{"formula": "YRh₄Zn₈", "sg": "No. 139", "xc": "r2SCAN meta-GGA", "Vzz(Y) [×10²¹ V/m²]": 5.81, "asymmetry parameter η of the Y EFG tensor": 0.00, "Vzz(Rh) [×10²¹ V/m²]": -11.1, "asymmetry parameter η of the Rh EFG tensor": 0.20}